First-principles data

Compound, Symmetry, Case, Functional, Result
tetragonal HfZr2VN4, I4/mmm, in the HfZr2NbN4 lattice, DFT-r2SCAN, average nearest-neighbor distance ⟨dNN⟩ 2.262 angstrom; mean V-site bond distance (CN = 6) 2.267 angstrom
Na2MnSnS4, I-4, "+3% biaxial strain in the (001) plane, other dimensions held", DFT-HSE06, average nearest-neighbor distance ⟨dNN⟩ 2.541 angstrom; shortest Sn nearest-neighbour distance 2.415 angstrom; longest center-to-vertex distance in the Sn coordination polyhedron 2.415 angstrom
rhombohedral ordered In0.2Al0.8As0.2Sb0.8, R3m, "+1.5% strain along the [11-20] axis, no transverse cell relaxation", DFT-r2SCAN, average nearest-neighbor distance ⟨dNN⟩ 2.636 angstrom; shortest Sb nearest-neighbour distance 2.662 angstrom; longest center-to-vertex distance in the Sb coordination polyhedron 2.828 angstrom
tetragonal RbCl2, I4/mmm, in the CsCl2 lattice, DFT-r2SCAN, average nearest-neighbor distance ⟨dNN⟩ 2.711 angstrom; mean Rb-site bond distance (CN = 9) 3.680 angstrom